Computed values

α-Al was studied in DFT (PBEsol), where its density of states within about 0.4 eV of the Fermi level equals 0.402 states/eV per atom.

Within DFT (PBE), AlBr2Cl4Sc (P-1) is found to have a volume of 25.0 Å³/atom.

Within r2SCAN meta-GGA, a neutral Mg vacancy in Mg2Sc (P63/mmc) (24-atom cell, Mg-rich growth conditions) is found to have a formation energy of 1.33 eV.

Within DFT (PBE), a neutral Ba interstitial in Ba2O6SnZr (P4/mmm) (30 atoms/cell) is found to have a largest shift of a host atom of 0.620 Å.

A neutral Cd vacancy in a sheet of CdCl2 (36-atom cell, Cd-rich growth conditions) was studied in SevenNet-0 (machine-learned potential), where its formation energy equals 3.50 eV.

Within DFT (PBE), GaN4Sc2Y (R3m) is found to have a calculated widest gap near the Fermi level of 0.554 eV and a calculated gap between filled and empty levels of 0.554 eV.

Al4Cu (I4/mmm) was studied in DFT-LDA (remark: doubtful), where its density of states within about 0.4 eV of the Fermi level equals 0.319 states/eV per atom.

A neutral W-on-Zr antisite in W2Zr (I41/amd) (24-atom supercell at -2.4% (001) epitaxial strain) was studied in DFT (PBE), where its mean outward shift of the defect site's first shell of neighbours equals -0.017 Å and its largest shift of a host atom equals 0.025 Å.

Within r2SCAN meta-GGA, In at the Ge position (site 1 of 3) in GeSi3 (Pm) (on 1 of 6 sublattice sites) is found to have a calculated gap between filled and empty levels of 0.000 eV.

Within DFT-LDA, MgPb (11-20) (R-3m) (slab thickness = 8.9 Å) is found to have a surface energy of 0.66 J/m2.

A-type Lu2O3 (0001) (P-3m1) (slab thickness = 11.4 Å) was studied in DFT (PBEsol), where its electron affinity equals 2.93 eV. When Lu2O3 (Ia-3) is measured, the electron affinity is 2 eV.

Ge3Si8Sn (Cm) was studied in DFT (PBE), where its lattice constant a equals 20.64 Å, its lattice constant b equals 3.960 Å, its lattice constant c equals 6.545 Å, its density equals 3.485 g/cm³, its mean distance to the nearest neighbour equals 2.398 Å and its β of the conventional cell equals 90.02 °.

Within DFT (PBE), SSn (010) (Pnma) (slab thickness = 6.0 Å) is found to have an electron affinity of 4.06 eV. When SSn (Pnma) is measured, the electron affinity is 3.65 eV (single crystal, 300 K, XPS and IPES).

Within r2SCAN meta-GGA, a neutral W vacancy (next to 8 Mo) in Mo3W4 (I4/mmm) (35 atoms/cell) is found to have a mean outward shift of the defect site's first shell of neighbours of -0.012 Å and a largest shift of a host atom of 0.023 Å.

GeSi3W2 (010) (Amm2) (slab thickness = 9.1 Å) was studied in DFT (PBEsol), where its surface energy equals 2.35 J/m2.

N at the C position in CGeSi2 (P63mc) (on 1 of 8 sublattice sites) was studied in PET-MAD-S 1.6 (machine-learned potential), where its substitution energy equals 0.32 eV.

O at the N position in Cl2Li5N (R-3m) (on 1 of 4 sublattice sites) was studied in r2SCAN meta-GGA (remark: doubtful), where its lattice constant c equals 28.65 Å, its mean distance from the doped site to its 8 nearest neighbours equals 2.103 Å and its change in volume per atom equals 0.103 %.

GaP (C2/m) (biaxially strained by -1% in the (11-20) plane) was studied in HSE06 hybrid DFT, where its calculated widest gap near the Fermi level equals 1.389 eV and its calculated gap between filled and empty levels equals 1.389 eV. Experimentally, unstrained GaP (F-43m) has a band gap of 2.26 eV (approximate).

Ge2Se2SnTe (11-20) (P3m1) (slab thickness = 8.3 Å) was studied in DFT (PBEsol) (remark: doubtful: it includes the strain energy of another functional's geometry), where its surface energy equals 0.32 J/m2.

AsMo (110) (I41md) (slab thickness = 7.1 Å) was studied in DFT (PBEsol), where its calculated band gap equals 0.00 eV.

CdN2Si (11-20) (R3m) (slab thickness = 9.4 Å) was studied in PET-MAD-S 1.6+D3(BJ) (machine-learned potential), where its surface energy equals 0.59 J/m2.

The (110) surface of Heusler ScCu2In (Fm-3m) (4.5 Å film) was studied in DFT (PBEsol), where its work function equals 4.03 eV.

A neutral Cu-on-Sb antisite in CuMnSb (I-4m2) (24 atoms/cell) was studied in r2SCAN meta-GGA, where its density of states within about 0.4 eV of the Fermi level equals 0.269 states/eV per atom, its spin polarisation near the Fermi level equals -3.29 %, its net spin moment of the cell equals 0.354 μB and its largest spin moment on one atom equals 4.184 μB.

A neutral Si vacancy (site 1 of 4) in GeSi (P3m1) (32-atom cell, Si-rich growth conditions) was studied in PET-OMAD-S (machine-learned potential), where its formation energy equals 2.46 eV.